(100)-oriented Co2Pt2Cu3 surface (C2/m), d_slab = 10.2 Å; HSE06; work function 4.9 eV
(010)-oriented PtPdSi2 surface (P2_1/m), d_slab = 7.1 Å; r2SCAN+rVV10; work function 4.9 eV
ZrGa2Al3 (C2/c), (001) surface, 3.9 Å film; PBEsol; work function 4.4 eV
(100)-oriented Fe5Ga surface (Cmmm), d_slab = 5.9 Å; HSE12; work function 4.6 eV
(101)-oriented MgHf4In5 surface (P4/mmm), d_slab = 9.2 Å; PBEsol; work function 3.8 eV
Hf5TaC6 (C2/m), (010) surface, 9.7 Å film; HSE06; work function 3.2 eV
Pd2AgCuIn (R3m), (11-20) surface, 7.2 Å film; HSE06 (remark: doubtful: the k-mesh, or the interpolation on it, may be too coarse); work function 4.3 eV
(110)-oriented Ta8Cr surface (I4/mmm), d_slab = 20.6 Å; vdW-DF3-opt2; work function 5.0 eV
(10-10)-oriented VMoP2 surface (P-3m1), d_slab = 10.9 Å; vdW-DF3-opt1; work function 5.0 eV
(100)-oriented Mo2CoB2 surface (Immm), d_slab = 6.3 Å; HSE06; work function 4.4 eV
SrMg2SnSi (I4mm), (100) surface, 4.6 Å film; r2SCAN; work function 3.1 eV
(100)-oriented Mn5Co surface (Cmmm), d_slab = 7.0 Å; LDA (remark: doubtful); work function 4.5 eV